oxygen adsorbed on Ag(111) strained by +1% / r2SCAN (VASP, free layers: 2, k points: 12, layers: 6) / E_ad of O at 1/4 ML coverage: -0.586 eV / work function at 1/4 ML relative to the clean surface: 1.2 eV